Calculated properties

At the r2SCAN meta-GGA level, Na2MnRh2S6 in C2/m shows a shear modulus μ of 30.0 GPa, an elastic modulus of 76.0 GPa, a Poisson's ratio of 0.27, a ρ of 3.96 g/cm³, a bulk modulus B of 49.0 GPa and an elastic anisotropy index Aᵁ of 1.8.
At the r2SCAN meta-GGA level, BaIr2GeP in I4mm, No. 107 shows a shear modulus μ of 52.8 GPa, an elastic modulus of 134 GPa, a Poisson's ratio of 0.27, a ρ of 9.90 g/cm³, a bulk modulus B of 87.8 GPa and an elastic anisotropy index Aᵁ of 1.3.